DFT results

| Compound | Case | Method | Remark | Result |
|---|---|---|---|---|
| Pmc2₁ MgZnO2 with an Hf-for-Zn substitution level of 3.12% (6.6×10²⁰ cm⁻³) | ordered alloy, neutral dopants in a periodic supercell, undoped r2SCAN lattice parameters, without SOC | LAK on r2SCAN geometries | not checked against measurements; the conduction band edge is ill-defined | doping-induced shift of the lowest level of the split conduction band edge -0.235 eV; spectral weight of the lowest sublevel of the split CBM 76 %; energy of the second-lowest split conduction-band-edge level in the doped crystal relative to the undoped edge 0.736 eV; spectral weight of the second-lowest level of the split conduction band edge 21 % |
| α-cristobalite SiO2(101) slab bearing 4.9 single silanols (≡Si-OH) per square nanometer of surface | band of the Si-O stretch of OH bonded to Si (mixed with the bend of OH bonded to Si; motion of the slab's own bonds; 6 modes per cell) at the reacting site before the step Ru(chd)(CO)3 → Ru(chd)(CO)2* + CO (chd = 1,3-cyclohexadiene), cell area 1.6 nm² | rev-vdW-DF2 | such values missed their lab check in r2SCAN+rVV10 | intensity-weighted mean harmonic frequency 893 cm⁻¹ |